First-principles data

Q: What does GGA-PBEsol give for Vac(Ag)^{0} (next to 12 Ag) in cubic Ag7Rh (space group #225) (Ag-rich environment, 32 atoms per supercell)?
A: The energy of formation is 0.93 eV.

Task: estimate the PET-OMAD-S (machine-learned potential) result for a neutral Ga vacancy (9-fold site) in Mg2Ga5 (space group I4/mmm) (28-atom cell, Ga-rich).
Answer: energy of formation 0.97 eV

Task: estimate the r²SCAN result for Vac(Y)^{0} in trigonal Sn2Al3RuY3 (space group #157) (vs. pure elements, 27 atoms/cell).
Answer: energy of formation 3.67 eV

Task: estimate the LDA result for a neutral In vacancy in Nb5In (space group P4/mmm) (24-atom cell, In-rich) (remark: doubtful: it includes the strain energy of another functional's geometry).
Answer: energy of formation 3.13 eV

Task: estimate the HSE06 result for Vac(Ga)^{0} (site 1 of 2) in monoclinic GaInN2 (space group #7) (vs. pure elements, 32 atoms/cell) (remark: doubtful: it includes the strain energy of another functional's geometry).
Answer: energy of formation 7.71 eV

Q: What does WC give for a neutral Pt-on-Mg antisite in Sr2MgPt4Ga3 (space group P-4m2) (40-atom cell, from the pure elements) (remark: doubtful: it includes the strain energy of another functional's geometry)?
A: The energy of formation is 0.70 eV.

Q: What does SevenNet-l3i5 (machine-learned potential) give for Vac(O)^{0} (4-fold site) in orthorhombic strontium carbonate (space group #44) (vs. pure elements, 30 atoms/cell)?
A: The energy of formation is 4.28 eV.

Task: estimate the GGA-PBEsol result for Vac(Ga)^{0} (site 1 of 6) in trigonal Ga6N4PAs (space group #156) (vs. pure elements, 36 atoms/cell).
Answer: energy of formation 4.64 eV

Task: estimate the GGA-PBEsol result for Vac(In)^{0} in orthorhombic Al3InAs2Sb2 (space group #35) (vs. pure elements, 32 atoms/cell).
Answer: energy of formation 2.48 eV

Task: estimate the r²SCAN result for Sb(i)^{0} in monoclinic GeBiSbTe4 (space group #3) (vs. pure elements, 28 atoms/cell).
Answer: energy of formation 0.15 eV

Q: What does GGA-PBEsol give for Vac(Nb)^{0} in tetragonal FeRu2Nb (space group #123) (vs. pure elements, 32 atoms/cell)?
A: The energy of formation is 3.14 eV.

Q: What does HSE06 give for Vac(Ga)^{0} (site 1 of 3) in tetragonal Al3Ga4ZnSr2 (space group #115) (vs. pure elements, 30 atoms/cell) (remark: doubtful: it includes the strain energy of another functional's geometry)?
A: The energy of formation is 1.22 eV.

Q: What does r2SCAN+SOC give for Nb(Zn)^{0} in tetragonal ZnPd6Nb (space group #123) (vs. pure elements, 32 atoms/cell) (remark: doubtful: it includes the strain energy of another functional's geometry)?
A: The energy of formation is 0.05 eV.

Task: estimate the SevenNet-l3i5 (machine-learned potential) result for Vac(F)^{0} in cubic OsRb2F6 (space group #225) (vs. pure elements, 36 atoms/cell).
Answer: energy of formation 4.61 eV

Task: estimate the PET-OMAD-S (machine-learned potential) result for Ir(V)^{0} (site 2 of 2) in hexagonal Pt3Ir3V2 (space group #187) (vs. pure elements, 24 atoms/cell).
Answer: energy of formation 2.42 eV

Q: What does LDA give for Ti(Mo)^{0} (site 1 of 4) in orthorhombic Mo6NbTi (space group #38) (vs. pure elements, 32 atoms/cell) (remark: doubtful: it includes the strain energy of another functional's geometry)?
A: The energy of formation is -0.15 eV.

Q: What does r2SCAN+D3(BJ) give for Se(S)^{0} in monoclinic Zn3Cd2SSe4 (space group #5) (vs. pure elements, 40 atoms/cell)?
A: The energy of formation is 0.33 eV.

Q: What does GGA-PBEsol give for N(i)^{0} in tetragonal ZnPd2Mg (space group #139) (vs. pure elements, 32 atoms/cell)?
A: The energy of formation is 1.86 eV.

Q: What does HSE06 give for Va(V)^{0} (14-fold site) in tetragonal GaV5B2 (space group #140) (vs. pure elements, 32 atoms/cell) (remark: doubtful: it includes the strain energy of another functional's geometry)?
A: The energy of formation is 3.41 eV.

Q: What does r²SCAN give for a neutral Rh vacancy (site 3 of 5) in ScZr3Rh12 (space group P4/mmm) (32-atom cell, from the pure elements)?
A: The energy of formation is 2.21 eV.

Task: estimate the r2SCAN+rVV10 result for a neutral O interstitial in Ta2VW3 (space group P4/mmm) (24-atom cell, from the pure elements) (remark: doubtful).
Answer: energy of formation -0.83 eV

Task: estimate the r²SCAN result for As(Al)^{0} in monoclinic AlGa6BAs8 (space group #6) (vs. pure elements, 64 atoms/cell) (remark: doubtful).
Answer: energy of formation 2.95 eV

Q: What does r2SCAN-L give for a neutral Te-on-Sn antisite (site 3 of 3) in ZrSn3S7Te (space group P3m1) (36-atom cell, from the pure elements) (remark: doubtful: it includes the strain energy of another functional's geometry)?
A: The energy of formation is 1.86 eV.

Task: estimate the r2SCAN+D3(BJ)-ATM+SOC result for Ag(Hf)^{0} in tetragonal AgPd2Hf (space group #123) (vs. pure elements, 32 atoms/cell) (remark: doubtful: it includes the strain energy of another functional's geometry).
Answer: energy of formation 1.49 eV